DFT results

DFT-HSE06 run on Cl_S in free-standing monolayer 2H-WS2 under 2% biaxial tensile strain (remark: depends on the cell's size; a lower bound, as the guest's own compounds aren't counted; not checked against measurements) finished: formation energy when neutral (W-rich, with Cl from Cl2 gas) = 0.38 eV, formation energy when neutral (S-rich, with Cl from Cl2 gas) = 1.74 eV
rev-vdW-DF2 run on Mo-site Pd in free-standing 2H-MoSe2 single layer (remark: a lower bound, as the guest's own compounds aren't counted; not checked against measurements) finished: formation energy when neutral (Mo-rich, with Pd from fcc Pd) = 3.94 eV, formation energy when neutral (Se-rich, with Pd from fcc Pd) = 2.09 eV
rev-vdW-DF2 run on a vacancy of W in free-standing monolayer WSe2 (2H) under 4% biaxial tension (remark: not checked against measurements) finished: formation energy when neutral (from bcc W) = 4.49 eV, formation energy when neutral (W-rich) = 4.49 eV, formation energy when neutral (Se-rich) = 3.13 eV
DFT-HSE06 run on S-site Nb in free-standing 2H-MoS2 single layer (remark: not checked against measurements) finished: formation energy when neutral (from bcc Nb and α-S) = 3.93 eV
rev-vdW-DF2 run on an adatom of Au on free-standing monolayer h-BN (remark: not checked against measurements) finished: formation energy when neutral (from fcc Au) = 2.99 eV
rev-vdW-DF2 run on Cr_Zr in free-standing monolayer 1T-ZrS2 (remark: depends on the cell's size; not checked against measurements) finished: formation energy when neutral (from bcc Cr and hcp Zr) = 3.91 eV
rev-vdW-DF2 run on In-substitutional Ag in freestanding ML InSe (remark: a lower bound, as the guest's own compounds aren't counted; not checked against measurements) finished: formation energy when neutral (In-rich, with Ag from fcc Ag) = 1.71 eV, formation energy when neutral (Se-rich, with Ag from fcc Ag) = 0.82 eV
rev-vdW-DF2 run on Te_S in free-standing monolayer 1T-SnS2 (remark: not checked against measurements) finished: formation energy when neutral (from solid Te and α-S) = 0.72 eV
DFT-HSE06 run on neighbouring pair of Se vacancies, one in the top and one in the bottom Se sublayer, in free-standing monolayer 1T-HfSe2 (remark: depends on the cell's size; not checked against measurements) finished: formation energy when neutral (from solid Se) = 7.49 eV, formation energy when neutral (Hf-rich) = 2.84 eV, formation energy when neutral (Se-rich) = 7.49 eV
DFT-HSE06 run on Ga on Te's site in free-standing monolayer GaTe (remark: not checked against measurements) finished: formation energy when neutral (from solid Ga and solid Te) = 2.47 eV, formation energy when neutral (Ga-rich) = 1.54 eV, formation energy when neutral (Te-rich) = 3.40 eV
rev-vdW-DF2 run on Br_Se in free-standing monolayer 1T-ZrSe2 (remark: depends on the cell's size; a lower bound, as the guest's own compounds aren't counted; not checked against measurements) finished: formation energy when neutral (Zr-rich, with Br from solid Br) = -2.27 eV, formation energy when neutral (Se-rich, with Br from solid Br) = -0.32 eV
DFT-HSE06 run on Mo-site Sn in free-standing 2H-MoTe2 single layer (remark: not checked against measurements) finished: formation energy when neutral (from α-Sn and bcc Mo) = 3.33 eV
DFT-HSE06 run on Te on W's site in free-standing monolayer 2H-WTe2 (remark: not checked against measurements) finished: formation energy when neutral (from solid Te and bcc W) = 3.78 eV, formation energy when neutral (W-rich) = 3.97 eV, formation energy when neutral (Te-rich) = 3.39 eV
r2SCAN+rVV10 run on free-standing puckered SnS ML with C at one S site (remark: a lower bound, as the guest's own compounds aren't counted; not checked against measurements) finished: formation energy when neutral (Sn-rich, with C from graphite) = 3.90 eV, formation energy when neutral (S-rich, with C from graphite) = 4.67 eV
rev-vdW-DF2 run on Cr on Pt's site in free-standing monolayer 1T-PtSe2 (remark: a lower bound, as the guest's own compounds aren't counted; not checked against measurements) finished: formation energy when neutral (Pt-rich, with Cr from bcc Cr) = 0.33 eV, formation energy when neutral (Se-rich, with Cr from bcc Cr) = -0.55 eV
r2SCAN+rVV10 run on Te on Se's site in free-standing monolayer PdSe2 (pentagonal) (remark: not checked against measurements) finished: formation energy when neutral (from solid Te and solid Se) = 0.12 eV